formula	case	method	remark	result
amorphous InGaZnO4 (cooled at 3 K/ps)	O atom (of those within 4 Å) whose 1s level changes most at an O vacancy holding one H (charge -1; with two electrons trapped on metals)	r2SCAN	such values missed their lab check; a learned potential made the glass; some sites may ionize in a larger cell; some sites include a lasting rearrangement of the glass; most sites are probably less stable than at charge +1	¹⁷O C_Q magnitude (mean of 29 sites) 3.97 MHz; minimum magnitude of the ¹⁷O quadrupolar coupling constant C_Q over 29 sites 1.70 MHz; upper end of the range of ¹⁷O C_Q magnitudes across 29 sites 6.23 MHz; ¹⁷O NQCC (C_Q) magnitude scatter (1σ, N = 29 sites) 1.32 MHz; mean magnitude of the ¹⁷O quadrupolar coupling constant C_Q over the 3 sites coordinated by 2 Ga and 1 Zn 4.05 MHz; mean magnitude of the ¹⁷O quadrupolar coupling constant C_Q over the 3 sites coordinated by 1 Ga and 2 Zn 5.22 MHz
bare (001) surface of monoclinic HfO2	surface Hf atom (bonded to 4 O, and to Cl of the adsorbate; 0.8 Å below the adsorbate-free surface's top heavy atom) beside intact adsorbed AlMe2Cl, adsorption density 0.95 nm⁻²	r2SCAN ΔSCF on r2SCAN+rVV10 geometries	its lab check passed, but had no case like this; the surface is metastable, as it has a lower form; a bond of the surface opens; less sure for a transition metal in a compound	ΔBE(Hf 4f7/2) vs. the substrate peak 0.02 eV; initial-state Hf 4f7/2 chemical shift referenced to the substrate signal -0.16 eV; ΔBE_final(Hf 4f7/2) vs. substrate peak 0.18 eV